First-principles data

According to r²SCAN+rVV10, TlTaCl6 (C2/c, monoclinic) has a static dielectric constant κ of 17.2.

At the r2SCAN level, K3TmV2O8 (P-3m1, trigonal) shows a static dielectric constant κ of 13.6.